First-principles data

MS-B86bl run on CaCdBi2S4Br2 in C2/m finished: ΔE_mix vs. C2/m CaBiS2Br and C2/m CdBiS2Br = -13.90 meV/atom